monoclinic hafnium dioxide (space group P21/c), Ca_Hf-N_O pair, charge +2, spin 1/2, on the O site with 3 Hf at a mean 2.08 Å, about C1 symmetry, nucleus: Hf with 7 O at 2.05 to 2.22 Å and 1 N at 2.60 Å, 2.6 Å from the atom with the most spin | HSE06 (remark: the isotropic part lacks core polarization) | ¹⁷⁷Hf A-tensor eigenvalue of smallest magnitude: 0.66 MHz | intermediate-magnitude principal value of the ¹⁷⁷Hf hyperfine tensor: -4.46 MHz | hafnium-177 hyperfine interaction tensor eigenvalue farthest from zero: -6.06 MHz